Simulation summary

r²SCAN predicts that the (100) surface of Co5Al6 (Immm) (ending in Co5Al6 over Co5Al6) has a directionally averaged tensile surface stress of 1.5 N/m. r²SCAN gives a Mo2SbS2(001) slab (#11) (Mo termination above S) a vacuum work function of 3.60 eV. r2SCAN+rVV10 gives a Cs3SmP2S8(001) slab (#14) (Cs termination above S) (remark: 4f levels left out) an energy of filled surface states above the top of the valence band of 0.10 eV and a directionally averaged tensile surface stress of 0.1 N/m. r2SCAN+rVV10 predicts that the (1-10) surface of CuP15 (P-1) (ending in 2 P over P) has a surface formation energy of 0.23 J/m^2. r2SCAN+rVV10 with HSE06 band edges gives a Mn-for-In substitution (Mn_{In}) in In2AlSb3 (#119) an unpaired electron count at charge 0 of 4 and an unpaired electron count at charge -1 of 5. r2SCAN with HSE06 band edges gives a F-for-S substitution (F_{S}) in Ag3Cu3P2S8 (#1) (site 1a at 0.4 0.5 0.78, in the growth that favours it most) a formation energy (EF = Eg/2) of 1.28 eV. r²SCAN gives the (10-10) surface of Zn4InGaO7 (P63/mmc) (ending in Zn2GaO4 over Zn4In2O6) a surface relaxation Δz of the outer Zn atoms (relative to the slab center, outward positive) of -0.41 Å and a surface relaxation Δz of the outer Ga atoms (relative to the slab center, outward positive) of -0.08 Å. r2SCAN+rVV10 with HSE06 band edges gives a P-for-S substitution (P_{S}) in 1T-HfS2 a photoluminescence linewidth at 300 K for recombination of a conduction-band electron with the defect in charge state 0 of 0.39 eV.